Within r²SCAN ΔSCF on HSE06 geometries, an O atom (bonded to 1 H at 0.98 Å, 1 Al at 2.01 Å and 1 In at 2.12 Å; bonded to the added H; 0.7 Å into the amorphous In3GaZn2O8 from the interface) at an O vacancy with added 2 H (charge +2; 2.0 Å into the amorphous In3GaZn2O8 from the interface) in a stack of all-amorphous Al2O3-on-In3GaZn2O8 stack (remark: atoms' shifts narrowly missed their lab check; one small model of the interface; includes a wider rearrangement of the stack; the passivant doesn't stay bonded at the defect) is found to have a core-level O 1s binding-energy shift (relative to the mean line inside the amorphous In3GaZn2O8 without the defect) of 1.53 eV.
An Al atom occupying a Ga lattice site next to a F interstitial in InGaZnO4 (P2/m) (Ga and Zn ordered in rows, charge +2, spin 3/2, about C1 symmetry, nucleus: Al with 5 O at 1.82 to 1.96 Å and 1 F at 1.84 Å, part of the defect, 1.96 Å from the atom with the most spin) was studied in HSE06 (remark: the isotropic part lacks core polarization), where its isotropic ²⁷Al hyperfine coupling a equals -9.76 MHz and its axial ²⁷Al hyperfine coupling b (A∥ = a + 2b) equals 0.64 MHz.
the gas-phase EI fragmentation pathway ZnCl(OH) + e⁻ → Zn(OH) + Cl⁺ + 2e⁻ was studied in CCSD(T)//ωB97X-D3(BJ) (remark: not checked against measurements), where its thermochemical threshold energy at 0 K equals 17.46 eV.
a C dangling bond with three Si neighbors and an added H atom near the 4H-SiC(11-20)/SiO2 interface (0.9 Å deep in the 4H-SiC, measured from interface 1) was studied in HISS (remark: one site in one model; a lower structure may be missing; the same calculation in HSE06 missed its lab check), where its passivation reaction energy (negative if exothermic) exchanging atoms with H2 molecules (Fermi level at mid-gap of 4H-SiC) equals -2.23 eV.
SiHMe3 adsorbed on α-cristobalite SiO2(101) with 4.9 single silanols per nm² (undissociated, 0.61 molecules/nm²) was studied in r²SCAN+rVV10, where its net Bader charge on the adsorbate equals 0.03 e and its vacuum level shift on adsorption equals -0.22 eV.
Within ωB97M-V/SMD//B3LYP-D4, the aqueous cleavage of the Si-Si bond of Si(OH)2-Si on an edge of a ten-atom cage cut from silicon and capped with H, as on a (100) face (a cluster model of silicon) by F⁻ (3 further explicit waters, etchant at 1 mol/L, associative path) (remark: this method missed its lab check) is found to have a Gibbs energy of the product complex relative to the separated reactants (25 °C) of -60.7 kJ/mol.
Within B2GP-PLYP-D3(BJ)//ωB97X-D3(BJ), the gas-phase dissociation ScH(NHMe)2 → Sc(NHMe)2 + H (remark: not checked against measurements) is found to have a bond dissociation energy at 0 K of 3.10 eV.
Within r²SCAN+rVV10//rev-vdW-DF2, CHOH on Cl/Mo(110) at an Cl precoverage of 8.9 atoms/nm² (slab area 1.12 × 10⁻¹⁴ cm² per cell) (remark: the same calculation in rev-vdW-DF2 missed its lab check on clean surfaces) is found to have a formation energy (against CH4(g), H2O(g) and H2(g)) of 2.22 eV.
the bond scission of adsorbed Al(CH3)F that gives Al(CH3)* and F* on rhodium (211) was studied in RPBE//rev-vdW-DF2 (remark: this method puts whole depositions too far uphill), where its reaction energy (each species adsorbed separately) equals 0.23 eV.
Within ωB97M-V//ωB97X-D3(BJ), the gas-phase dissociation GeH2(C2H4)⁻ (rearranged) → GeH2⁻ + C2H4 (remark: not checked against measurements) is found to have a dissociation energy at 0 K of 0.07 eV.
Within rev-vdW-DF2, SiHCl(a) → SiCl(a) + H(a) on the Si-terminated (112) face of the tetragonal polymorph of WSi2 (remark: this method missed its lab check; the barrier may be too low, as DFT didn't follow the whole path) is found to have an activation barrier from the adsorbed reactant of 0.59 eV.
Within harmonic transition-state theory on rev-vdW-DF2, the reaction Ru(acac)3* → Ru(acac)2* + acac* on Ru(0001) precovered with 1.3 acac per nm² (1.59 nm² cell, acac: acetylacetonate) (remark: this method missed its lab check on clean surfaces' barriers; the barrier may be too high, as the path starts above the reactants' lowest state; DFT didn't follow the whole path; may be too fast, as any rise to the separated fragments isn't counted) is found to have a log10 of the forward rate constant in s⁻¹ (200 °C) of 4.8, a log10 of the forward rate constant in s⁻¹ (300 °C) of 6.3 and a log10 of the forward rate constant in s⁻¹ (400 °C) of 7.3.
Within r2SCAN, the MnP-type NiSi(010)/12.3 N atoms per nm²/MnP-type NiSi(010) junction (stack given from the bottom upwards, close-packed rows aligned) (remark: an idealized interface; a lower structure may exist) is found to have a net Bader charge per area of the N of -27.8 e/nm².
Within HSE06, a substitutional N atom in Ge (at the measured lattice, charge 0, spin 1/2, about C3v symmetry, nucleus: Ge with 4 Ge at 2.45 to 2.46 Å, 8.26 Å from the atom with the most spin, mean of 6 alike) (remark: probably depends on the cell's size; sensitive to the k-mesh; rough, as it's sensitive to the k-mesh; the isotropic part lacks core polarization) is found to have a principal ⁷³Ge hyperfine value (smallest in size) of -7.68 MHz, a principal ⁷³Ge hyperfine value (middle in size) of -7.86 MHz and a principal ⁷³Ge hyperfine value (largest in size) of -8.34 MHz.
Within r2SCAN, Sb interstitial in hydrogenated amorphous silicon carbonitride (a-SiCN:H, 39 at.% H) (charge state q = 0, arithmetic mean over cells) (remark: the glass is a bond-switching model) is found to have a Bader charge of Sb (at the start of migration) of 0.31 e, a net spin moment (at the start of migration) of 1 μB, a distance from Sb to its nearest atom (at the start of migration) of 2.19 Å and a strain energy of the glass (at the start of migration) of 2.52 eV.
gaseous Os2(C5HF6N2)2(CO)6 in the saturated vapor over solid Os2(C5HF6N2)2(CO)6 (C5HF6N2 has SMILES FC(F)(F)c1cc(C(F)(F)F)[n-]n1) (molecular solid, P-421m, 2 f.u. per primitive cell) was studied in r²SCAN-D4//rev-vdW-DF2 (remark: the same calculation in rev-vdW-DF2 missed its lab check on differences between like compounds; melting and decomposition are ignored; this method overstates metal-organics' vapor pressures, on average over tenfold), where its mole fraction (at the temperature where the vapor pressure is 1 Torr) equals 1.
C14 Laves phase YRe2 (r²SCAN geometry) was studied in r²SCAN+SOC, where its product ρλ of resistivity and mean free path (constant mean free path, along a) equals 16.0 ×10⁻¹⁶ Ω m², its product ρλ of resistivity and mean free path (constant mean free path, along c) equals 13.3 ×10⁻¹⁶ Ω m² and its product ρλ of resistivity and mean free path (constant mean free path, from the conductivity's mean over directions) equals 15.0 ×10⁻¹⁶ Ω m².
Within RPBE + transition-state theory with r²SCAN vibrations, the Al adatom on Al/Sc-terminated C15 Al2Sc(110) (unreconstructed, termination with the lowest surface energy) (remark: the same calculation in r2SCAN missed its lab check on pure metals' adatoms; a lower path may exist; uses lower magnetic states in which it wasn't relaxed; this ideal face wouldn't be stable in equilibrium) is found to have a log10 of the defect's own diffusion coefficient in cm²/s at 300 °C (across [-110]) of -16.3.
Within ωB97M-V//ωB97X-D3(BJ), the reaction RuOBr⁺(g) → RuBr(g) + O⁺(g) (remark: not checked against measurements; a ground state's spin is unsure) is found to have a dissociation energy at 0 K of 9.11 eV.
Within r²SCAN+rVV10, a suspended 3-cation-layer-thick membrane cut parallel to the (110) plane of polar orthorhombic HfO2 (Pmn2_1) (hkl relative to a 3.4 Å × 5.1 Å × 3.8 Å cell, unpassivated) (remark: not checked against measurements) is found to have a spacing between cation layers 1 and 2 (counted from the surface, mean of both faces) of 2.805 Å.
Within detailed balance with unit sticking on rev-vdW-DF2, the Mo2N(001) slab (β phase, Mo/N termination) with MoOCl3 adsorbed (remark: this method missed its lab check on binding energies) is found to have a log10 of the desorption rate constant in s⁻¹ (200 °C) of -39.4, a log10 of the desorption rate constant in s⁻¹ (300 °C) of -29.1 and a log10 of the desorption rate constant in s⁻¹ (400 °C) of -21.8.
Within rev-vdW-DF2, a 5-layer stack of MoS2 in AbA CaC BcB CaC AcA stacking (site letters run upward through the stack, cations lowercase and anions uppercase) (remark: not checked against measurements) is found to have a mean electrostatic potential at layer 2's atoms minus layer 1's (from the bottom) of 71.3 mV, a mean electrostatic potential at layer 3's atoms minus layer 2's (from the bottom) of 62.1 mV, a mean electrostatic potential at layer 4's atoms minus layer 3's (from the bottom) of -62.2 mV and a mean electrostatic potential at layer 5's atoms minus layer 4's (from the bottom) of -10.2 mV.
Within optB88-vdW//rev-vdW-DF2, the reaction Pt(MeCp)(CH3)3(g) + H2(g) → Pt(s) + cyclo[C(CH2)CHCHCHCH](g) + 3 CH4(g) (remark: this method missed its lab check, putting depositions too far uphill) is found to have an electronic reaction energy of -1.98 eV, a reaction free energy with each gas at 1 bar (200 °C) of -3.19 eV, a reaction free energy with each gas at 1 bar (300 °C) of -3.44 eV and a reaction free energy with each gas at 1 bar (400 °C) of -3.68 eV.
CH3CHCH2 adsorbed on the N/Ti-terminated TiN(100) surface was studied in optB88-vdW//rev-vdW-DF2 (remark: the same calculation in rev-vdW-DF2 missed its lab check), where its adsorption energy (negative if bound) equals -0.62 eV and its formation energy (against CH4(g) and H2(g)) equals 2.18 eV.